Computed values

With r2SCAN, we obtain for C4 Fe1 Ti3 [#65] a volume of 10 Å³/atom. With r2SCAN+rVV10, we obtain for Nb1 Pd1 S3 [#6] a density of 5.14 g/cm³, an energy above competing phases of 28 meV/atom, a cohesive energy of 4.99 eV/atom and a states at Fermi level of 0.12 per eV per atom. Calculations on Cu1 Ni1 S4 Y1 [#62] with r2SCAN+rVV10 yield a formation energy of -1.0 eV/atom. With HSE06, we obtain for Cl1 I2 Sb1 [#2] a theoretical least direct gap of 2.84 eV. With r2SCAN+U, we obtain for MnFeBO4 [Pnma] a lead of parallel spins over the best other order of -107 meV per magnetic atom. With r2SCAN, we obtain for C3 Ca2 O1 Sr1 [#62] a formation energy of -1.0 eV/atom. Calculations on As1 Se2 [#4] with HSE06 yield a theoretical band gap of 1.1 eV. Calculations on SbAs [R-3m] with r2SCAN+rVV10 yield a density of 6.24 g/cm³, an energy above competing phases of 12 meV/atom, a cohesive energy of 2.91 eV/atom and a states at Fermi level of 0.07 per eV per atom. In experiments on SbAs (allemontite, R-3m), the density is 6.277 g/cm³ (calculated from lattice constants, X-ray density). Calculations on C14 Laves phase NbFe₂ with r2SCAN yield a density of 8.25 g/cm³, an energy above competing phases of 3 meV/atom, a cohesive energy of 5.28 eV/atom and a states at Fermi level of 0.88 per eV per atom. Calculations on Li3 Ni2 Sc1 [#6] with r2SCAN yield a formation energy of -0.2 eV/atom. Calculations on Lu1 Ru4 Sn2 V1 [#123] with r2SCAN yield a volume of 16 Å³/atom. With r2SCAN, we obtain for Ba1 Fe1 Sn1 [#63] (remark: the magnetic order is undecided) a net magnetic moment of 0.9 μB/atom. With r2SCAN+DMFT at 600 K with a fixed double counting, we obtain for Mn1 Re1 [#26] (double counting: fixed, bands: r2scan, kelvin: 600) a magnetic ions' share of the states at the poorer edge of the gap by DMFT, taken as 0 if there is no gap or a wide band sets it of 0.00 %. With r2SCAN, we obtain for Cs5 Ge1 H3 N2 O3 [#7] a net magnetic moment of 0.0 μB/atom. With r2SCAN, we obtain for Co2TiS4 [P-3m1] a bulk modulus of 32 GPa. With r2SCAN+rVV10, we obtain for a (0 1 0)-oriented Cs1 Fe1 Se2 surface [#15] a surface energy of 0.2 J/m2. Calculations on As2 Ba8 Cr4 Hf5 O20 Sc2 V2 [#123] with r2SCAN yield a shear modulus of 80 GPa and a Young's modulus of 198 GPa. Calculations on As1 Cl1 Cu5 Li2 [#129] with r2SCAN yield a shear modulus of 28 GPa and a Young's modulus of 72 GPa. Calculations on CaZr5C3 [P2/c] with r2SCAN yield a formation energy of -0.7 eV/atom. With PBEsol, we obtain for hexagonal Mn₅Ge₃ a net magnetic moment of 1.6 μB/atom. Measurements on Mn5Ge3 (P63/mcm) find a saturation moment per atom of 1.56 μB (D8_8, 0 K). With r2SCAN, we obtain for Fe3 Hf1 Nb1 W1 [#160] a volume of 15 Å³/atom. With r2SCAN, we obtain for TaMn7Ni8Sb8 [F-43m] a formation energy of -0.4 eV/atom. Calculations on Al2 Mn1 Pt1 [#123] with r2SCAN yield a formation energy of -0.7 eV/atom. With r2SCAN, we obtain for Be12 C10 Cr2 Ta3 [#123] a density of 6.64 g/cm³, a cohesive energy of 5.90 eV/atom and a states at Fermi level of 0.123 per eV per atom. With r2SCAN+rVV10, we obtain for F1 S4 Ti3 [#12] a net magnetic moment of 0.0 μB/atom. Calculations on Co2 Cu2 Pd12 S7 [#215] with r2SCAN yield a volume of 15 Å³/atom. Calculations on Ge2B2O7 [C2] with r2SCAN yield a bulk modulus of 41 GPa. Calculations on zinc gallium sulfide (ZnGa₂S₄) [#122] with r2SCAN yield a density of 3.84 g/cm³, an energy above competing phases of 87 meV/atom and a cohesive energy of 3.51 eV/atom. In the lab, ZnGa2S4 (defect chalcopyrite, I-4) shows a density of 3.8 g/cm³ (structure assignment uncertain). Calculations on Fe4Rh3Pd [Im-3m] with r2SCAN yield a net magnetic moment of 2.1 μB/atom. With r2SCAN, we obtain for Cu1 O5 Sr4 [#12] a density of 4.68 g/cm³, an energy above competing phases of 165 meV/atom and a cohesive energy of 4.94 eV/atom. With r2SCAN+U, we obtain for olivine lithium cobalt arsenate a net magnetic moment of 0.0 μB/atom. Calculations on Au1 Ga1 Se2 [#5] with AFQMC on cohesion (against r2SCAN) yield a correction by AFQMC to the cohesive energy of 0.06 eV per atom.